Q: What does r²SCAN give for V4GaC2S (space group P-6m2) (remark: metallic, and in good metals electrons carry most of the heat)?
A: The Pugh's ratio B/G is 1.52, the longitudinal acoustic velocity is 7.82 km/s, the sound velocity vT (shear mode) is 4.63 km/s, the average sound velocity is 5.13 km/s, the TD is 677 K and the κL,min is 1.9 W/mK.

Task: estimate the r²SCAN result for Ba2Pd2Sn (space group Immm).
Answer: Ba-site Vzz -9.81 ×10²¹ V/m², EFG asymmetry parameter η at the Ba site 0.59, absolute value of the nuclear quadrupole coupling constant of barium 56.0 MHz, highest nuclear quadrupole resonance frequency of barium 29.6 MHz, Pd-site Vzz 9.94 ×10²¹ V/m² and EFG asymmetry parameter η at the Pd site 0.36